DFT results

elementary step SiClI* → SiI* + Cl* at the Co/Si-terminated (100) surface of CoSi by rev-vdW-DF2 (remark: this method missed its lab check) => ETS − EIS, with the adsorbed reactant as initial state 0.25 eV
C₂H₄* → 2 CH₂* on Rh(111) by optB88-vdW//rev-vdW-DF2 (remark: the same calculation in rev-vdW-DF2 missed its lab check) => ETS − EIS, with the adsorbed reactant as initial state 1.32 eV, ETS relative to the gas-phase reactant 0.09 eV
decomposition of surface-bound SiH₃Cl to surface-bound SiH₃ and chlorine adatom on Cu(111) by r2SCAN+rVV10//rev-vdW-DF2 (remark: the same calculation in rev-vdW-DF2 missed its lab check) => ETS − EIS, with the adsorbed reactant as initial state 0.30 eV, ETS relative to the gas-phase reactant -0.50 eV
dissociation of adsorbed CH₃CCHC(CH₃)O into adsorbed CH₃CCH and CH₃CO on the Si-terminated CoSi₂(111) surface by RPBE//rev-vdW-DF2 => ETS − EIS, with the adsorbed reactant as initial state 0.67 eV